DFT results

Crystal & System & Functional & Remark & Quadrupole coupling C_Q of ⁷¹Ga [MHz] & Field-gradient asymmetry η \\
\hline
amorphous phase of InGaZnO$_4$ (3 K/ps quench) & Ga atom (with a share of the trapped electrons; neighbours O at 1.87, 1.87 and 1.92 Å; nearest metal In at 2.61 Å; 1.47 Å from the defect) at an O vacancy (charge 0; the missing O was bonded to 1 In, 1 Ga and 1 Zn; nearest metals Ga at 1.5 Å, Zn at 1.8 Å, In at 1.8 Å, In at 3.4 Å and Zn at 3.4 Å) & LAK on r2SCAN geometries & such values missed their lab check; a learned potential made the glass & -21.7 & 0.18 \\